Computed values

With r²SCAN molecular dynamics, we obtain for one impact of a neutral 25 eV Ar atom on reconstructed amorphous SiO2 with F (incident along the normal, aimed at a point 0.1 Å from the highest atom, which is F, on a line that passes 0.10 Å from F 0.8 Å above the top and 1.02 Å from Si 0.4 Å below the top, slab at 0 K, depths below the host's highest atom, negative above it) (remark: the total energy wasn't well conserved; one trajectory, not a mean; a learned potential made the glass) a rise in potential energy 109.3 fs into the simulation of 12.73 eV, a rise in potential energy 309.9 fs into the simulation of 10.27 eV, a rise in potential energy 513.9 fs into the simulation of 8.19 eV, a rise in potential energy 708.9 fs into the simulation of 6.43 eV and a rise in potential energy 945.9 fs into the simulation of 5.09 eV.

Calculations on the recoil ejection of HfF from the surface of hydroxylated monoclinic HfO2(001), with 7.6 bridging OH per nm², then modified (added HF: 0.9 per nm²) (T = 0 K, supercell area 1.06 nm², one trajectory following a 18.02 eV outward normal recoil of the whole HfF species, with its Hf atom 1.90 Å deeper than the topmost atom and 6 Hf–O bonds to the surface) with r²SCAN molecular dynamics (remark: may be off, as the trajectory didn't conserve energy well) yield a rise in potential energy 115.82 fs into the simulation of 8.87 eV, a rise in potential energy 140.09 fs into the simulation of 9.10 eV, a rise in potential energy 163.88 fs into the simulation of 9.49 eV, a rise in potential energy 188.2 fs into the simulation of 9.76 eV, a rise in potential energy 215.06 fs into the simulation of 10.80 eV and a rise in potential energy 243.98 fs into the simulation of 10.82 eV.

Calculations on one impact of a neutral 50 eV Ar atom on bare silicon (100) with p(2×2) dimer buckling (30° off-normal incidence, trajectory 0.69 Å from an outermost Si and 1.27 Å from Si 1.4 Å beneath the top, 0 K substrate, depths referenced to the uppermost host atom, positive downward, negative above it) with r²SCAN molecular dynamics (remark: one trajectory, not a mean) yield a rise in potential energy 24.8 fs into the simulation of 10.51 eV, a rise in potential energy 32.3 fs into the simulation of 8.60 eV, a rise in potential energy 94.3 fs into the simulation of 29.03 eV, a rise in potential energy 229.3 fs into the simulation of 29.66 eV, a rise in potential energy 376.3 fs into the simulation of 26.07 eV and a rise in potential energy 520.3 fs into the simulation of 23.43 eV.